ordered Hf0.5Ti3.5CN (Pmm2), neutral vacancy on the C sublattice (V_C) (site 1 of 2), supercell size: 36 atoms; r2SCAN+SOC; average DOS within approximately ±0.4 eV of the Fermi level: 0.581 states/eV per atom
TiCu2Al (Fm-3m); SOGGA; average DOS within approximately ±0.4 eV of the Fermi level: 0.449 states/eV per atom
MgScNi4 (F-43m), neutral vacancy on the Sc sublattice (V_Sc), supercell size: 24 atoms; r²SCAN; average DOS within approximately ±0.4 eV of the Fermi level: 0.902 states/eV per atom
Ti3Ta2NbRu6 (I4mm), neutral vacancy on the Ti sublattice (V_Ti) (site 3 of 3), supercell size: 24 atoms; r2SCAN+SOC; average DOS within approximately ±0.4 eV of the Fermi level: 0.539 states/eV per atom